Task: estimate the DFT (PBEsol) result for neutral aluminum on the antimony site (AlSb) (site 1 of 2) in ordered AlP0.5Sb0.5 (space group R3m, #160) (supercell size: 72 atoms) (remark: doubtful).
Answer: net spin moment of the cell 0.500 μB and largest spin moment on one atom 0.066 μB

Q: What does r²SCAN+SOC give for Au3Al2 (space group R-3m, #166)?
A: The density of states within about 0.4 eV of the Fermi level is 0.311 states/eV per atom.

Task: estimate the MS2 result for Sc3Zn4SnSi (space group P-6).
Answer: density of states within about 0.4 eV of the Fermi level 0.381 states/eV per atom

Q: What does vdW-DF3-opt1 give for the (100) surface of Na2ZnPH (space group P21/m) (12.0 Å film)?
A: The electron affinity is 1.59 eV.

Task: estimate the SevenNet-l3i5 (machine-learned potential) result for a (110)-oriented surface of dimanganese arsenide (Mn2As) (space group F-43m, #216) (9.7-Å-thick slab).
Answer: surface energy 1.90 J/m²

Task: estimate the r2SCAN meta-GGA result for HfTi2Al4 (101) (space group I4/mmm, #139) (8.3-Å-thick slab).
Answer: computed band gap 0.00 eV

Q: What does DFT (PBEsol) give for LaAg2SnGe (space group I4mm)?
A: The density of states within about 0.2 eV of the Fermi level is 0.243 states/eV per atom, the shear modulus (Hill average) is 40.79 GPa, the Young's modulus (Hill average) is 105.5 GPa, the elastic constant C11 is 132.3 GPa, the elastic constant C12 is 52.33 GPa and the elastic constant C13 is 66.55 GPa.

Q: What does r2SCAN meta-GGA give for antimony at the tellurium position (SbTe) in CuInSTe (space group Cc, #9) (1 out of 8)?
A: The lattice constant a is 8.309 Å, the lattice constant b is 8.292 Å, the lattice constant c is 7.221 Å, the mean distance from the doped site to its 4 nearest neighbours is 2.657 Å and the change in volume per atom is -0.089 %.

Q: What does HSEsol+SOC give for Ga4AlP3Sb2 (010) (space group Cm, #8) (6.1-Å-thick slab) (remark: doubtful: it includes the strain energy of another functional's geometry)?
A: The surface energy is 0.80 J/m².

Q: What does r²SCAN+rVV10 give for tungsten at the zirconium position (WZr) (16-fold site) in Zr4CuN2 (space group P2_1/m, #11) (1 out of 16)?
A: The density of states within about 0.4 eV of the Fermi level is 0.409 states/eV per atom.

Q: What does DFT (PBEsol) give for the (101) surface of RhPd5 (space group P4/mmm) (5.3 Å film)?
A: The density of states within about 0.2 eV of the Fermi level is 2.165 states/eV per atom.

Task: estimate the r²SCAN+SOC result for PbCd2STe2 (11-20) (space group P3m1, #156) (11.7-Å-thick slab).
Answer: ionization potential 5.20 eV